{"formula": "non-crystalline Ga-Zn oxide of metal composition Ga:Zn = 1:5", "case": "Ga atom (bonded to 4 O; 3.32 Å from the defect) at an O vacancy holding one H (charge -1; as H on metal; the missing O was bonded to 2 Ga and 1 Zn; nearest metals Ga at 1.6 Å, Zn at 2.0 Å, Ga at 2.9 Å, Zn at 3.0 Å and Zn at 3.3 Å)", "xc": "r2SCAN", "remark": "not checked against measurements; a learned potential made the glass; metals trap two of the electrons, and in HSE06 such forms are almost never as stable as charge +1; without the cell's charged background, about 0.2 eV higher per unit of positive charge; with the core hole its sign may differ", "initial-state Ga 1s core-level binding energy shift relative to the Ga average in the defect-free film [eV]": 0.14, "ΔEB(Ga 1s, initial state) with respect to the same site in the defect-free cell [eV]": 0.11}
{"formula": "OH-terminated amorphous SiO2 (4.1 OH nm⁻²)", "case": "band of the Si-O stretch of OH bonded to Si (one mode per cell) at the reacting site after the step O-H* + (O)2Hf(NEtMe)2* → (O)3Hf(NEtMe)* + HNEtMe (earlier: Hf(NEtMe)4 binds at O-H and loses NEtMe as HNEtMe, then the grafted group loses NEtMe as HNEtMe to another O-H), cell covering 1.5 square nanometres", "xc": "r²SCAN+rVV10", "remark": "one small patch, and a learned potential made the glass; the product may have lower forms", "mean bond length ⟨r⟩ of the stretching bonds [Å]": 1.598, "longitudinal interatomic force constant (Cartesian IFC) of the bond [eV/Å²]": 31.2, "participation of the named motion in the band [%]": 70}
{"formula": "amorphous oxide with a metal composition of In:Ga:Zn = 1:2:1", "case": "O atom (neighbours Ga at 1.88 Å (which has 4 O), Zn at 2.00 Å (4 O), Zn at 2.06 Å (4 O), In at 2.37 Å (7 O)), melt-quench model no. 5, without defects, 1 eV smearing, energy calibration from the experimental ZnO peak position", "xc": "r²SCAN with half a core hole", "remark": "such values missed their lab check; a learned potential made the glass", "O K-edge absorption onset at a cross section of 0.25 Mb [eV]": 532.33, "O K-edge XAS centroid (528–548 eV) [eV]": 538.69, "location of the 1st of 2 maxima in the O K-edge absorption cross-section [eV]": 537.7, "hν at the 2nd of 2 O K-edge absorption maxima [eV]": 544.0}
{"formula": "SiH3SiH2 adsorbed on Ir(211) precovered with 3.7 Si per nm²", "case": "1.09 nm² cell", "xc": "optB88-vdW//rev-vdW-DF2", "remark": "the same calculation in rev-vdW-DF2 missed its lab check on clean surfaces; a pose with a barely broken bond is lower; an adsorbed state may be short-lived", "E_f (vs. SiH4(g), H2(g)) [eV]": -0.79}
{"formula": "zircon-type hafnium(IV) silicate", "case": "nearest-neighbor La_Hf–Y_Hf pair, charge 0, spin 1, about C1 symmetry, nucleus: Hf with 8 O at 2.03 to 2.29 Å, 2.09 Å from the atom with the most spin", "xc": "DD-PBE0 on HSE06 geometries", "remark": "the defect's images may have set the spin's place; the isotropic part lacks core polarization", "¹⁷⁷Hf Fermi contact hyperfine interaction [MHz]": -9.17, "dipolar ¹⁷⁷Hf hyperfine coupling constant T (A∥ = a_iso + 2T) [MHz]": -0.31}
{"formula": "iridium monosilicide", "sg": "Pnma", "case": "bound F–vacancy pair, with the vacancy on the Si site,, fluorine with 4 Ir in its first coordination shell", "xc": "r2SCAN", "F vibrational energy ħω (lowest of three modes, frozen host lattice) [meV]": 15, "intermediate ħω of the three localized F modes in a rigid host lattice [meV]": 22, "ħω_max of the three F modes (fixed host) [meV]": 39}
{"formula": "C-type yttrium sesquioxide", "case": "nearest-neighbor Si_Y–V_O pair, charge -1, on the Y site with 6 O at 2.25 to 2.33 Å, atom: O with 1 Si at 1.73 Å and 3 Y at 2.38 to 2.42 Å, 1.7 Å from the defect", "xc": "PBEsol ΔSCF on r²SCAN geometries", "remark": "such values missed their lab check", "change in oxygen 1s binding energy from its perfect-crystal value [eV]": 0.56}
{"formula": "diamond cubic Si", "sg": "Fd-3m", "case": "N on Si's site next to interstitial C, net spin 0 μB at charge +1 and 1 μB at charge 0", "xc": "HSE06", "remark": "other motions may carry the capture; the carrier changes its orbital on the way; such barriers missed their lab check, and real ones can be far lower", "Eb (Marcus), electron capture, q = +1 [eV]": 0.30}